Simulation summary

Crystal	Symmetry	Case	Theory	Remark	Computed bandgap [eV]
Ti2GeO6	P42/mnm	(001) surface, 8.8 Å film	HISS	-	4.02
ScPt2Zn(100)	I-4m2	7.6 Å thick film	DFT-HSE06	-	0.00
TaMoB(001)	Cmcm	4.7 Å thick film	DFT-r2SCAN	-	0.00
LaCuNiGe2(100)	P4/nmm	4.2 Å thick film	DFT-PBEsol	-	0.00
Mg3PtAl3Ge2(10-10)	P-62m	5.8 Å thick film	DFT-HSE06	-	0.00
KInTe2	I4/mcm	-	WC	-	0.98
MoMnAs(110)	F-43m	11.9 Å thick film	r²SCAN+rVV10	doubtful	0.00
Ti4Ir3	P-1	-	DFT-r2SCAN	-	0.00
Pd2B(001)	Pnnm	4.7 Å thick film	r²SCAN+SOC	-	0.00
disilicon carbide(100)	I-4m2	9.7 Å thick film	DFT-HSE06	-	0.00
Au4Zn(10-11)	R-3m	7.5 Å thick film	DFT-HSE06	-	0.00
Rh2Pt3(001)	I4/mmm	9.7 Å thick film	DFT-HSE06	-	0.00
ordered Sn0.5Ge0.25Si0.25(110)	I-42d	film thickness: 6.4 Å, termination: H	HISS	-	2.10
Ti2TaBi	-	thin film exposing the (110) face, about 12 Å thick, with phosphorus in place of the outermost bismuth	DFT-HSE06	-	0.00
In2SnO5(001)	Cmcm	5.2 Å thick film	HSE12	-	2.71
ordered Cd0.75Zn0.25S0.5Te0.5	P3m1	-	DFT-PBEsol	doubtful: the gap is so narrow that the bands may be crossed or inverted	0.06
Y2RuNi(110)	Fm-3m	9.5 Å thick film	DFT-r2SCAN	-	0.00
Sr4S3	R-3m	-	DFT-HSE06	-	0.00
TaIrSi	Pnma	-	HSE12s	-	0.00
Ba2Rh	P42/mnm	-	DFT-HSE06	-	0.00
Ir8Ni	I4/mmm	-	DFT-HSE06	-	0.00
Sc2TiB6(10-10)	P6/mmm	18.5 Å thick film	DFT-r2SCAN	-	0.00
RhNiAl2	-	(110) film, about 12 Å thick, with Ti for the outermost Al	DFT-PBEsol	-	0.00
SrRh2SiGe	P4/nmm	-	optB86b-vdW	-	0.00